* intermetallic FeCo$_{3}$Pt$_{4}$Ni$_{6}$ [#6]: hybrid DFT (HSE06) electronic density of states near the Fermi level (within about 0.4 eV) 0.292 states/eV per atom, spin polarization P close to the Fermi level -14.05 %, maximum local spin moment 3.353 μ_B
* rubidium uranium gold telluride (RbUAuTe$_{3}$) [#63]: DFT (r2SCAN) magnetization M 0.3 μB per atom
* Bi2Sb2Se3Te3, neutral Bi-on-Te antisite (3-fold site) in a sheet, 20-atom cell: LAK (remark: doubtful) VBM depth below vacuum 4.9 eV
* yttrium iron germanide (YFe$_{2}$Ge$_{2}$) [#139], substitutional ruthenium impurity at the iron site, 1 in 10: DFT (r2SCAN) (remark: doubtful: it includes the strain energy of another functional's geometry) substitution energy -0.6 eV
* intermetallic Ti$_{2}$Al(10$\bar{1}$0) surface [#194], 7.8 Å film: r2SCAN+rVV10 electronic density of states near the Fermi level (within about 0.2 eV) 1.469 states/eV per atom
* δ-Pd$_{2}$Al$_{3}$, substitutional iron impurity at the aluminum site (11-fold site), 1 in 18: hybrid DFT (HSE06) electronic density of states near the Fermi level (within about 0.4 eV) 0.237 states/eV per atom, spin polarization P close to the Fermi level -6.94 %, net spin magnetic moment per cell 3.953 μ_B, maximum local spin moment 3.651 μ_B
* GaAl$_{3}$P$_{3}$As(11$\bar{2}$0) surface [#156], 9.7 Å film: DFT (LDA) calculated VBM–CBM gap 1.6 eV
* intermetallic Y$_{4}$ScCu$_{5}$(110) surface [#123], 4.8 Å film: DFT (LDA) (remark: doubtful: it includes the strain energy of another functional's geometry) specific surface energy 1.3 J/m²
* intermetallic Au$_{8}$Ga$_{3}$Sn$_{2}$ [#12]: DFT (PBEsol) electronic density of states near the Fermi level (within about 0.4 eV) 0.310 states/eV per atom, arithmetic mean of the Voigt and Reuss shear moduli 23.88 GPa, aggregate Young's modulus Y (VRH) 65.68 GPa, ν$_{H}$ 0.375, polycrystalline P-wave velocity 3.051 km s⁻¹, polycrystalline transverse sound velocity 1.363 km s⁻¹
* lead tin sulfide (PbSnS$_{2}$) [#59], (100) face, 8.2 Å film: hybrid DFT (HSE06) (remark: doubtful: it includes the strain energy of another functional's geometry) specific surface energy 0.1 J/m²
* titanium aluminum carbide (Ti$_{3}$AlC$_{2}$) [#194], substitutional lithium impurity at the aluminum site, 1 in 8: hybrid DFT (HSE06) electronic density of states near the Fermi level (within about 0.4 eV) 0.284 states/eV per atom
* Cs$_{2}$GeF$_{2}$Cl$_{4}$(100) surface [#139], 14.0 Å film: r2SCAN+SOC (remark: doubtful: it includes the strain energy of another functional's geometry) specific surface energy 0.1 J/m²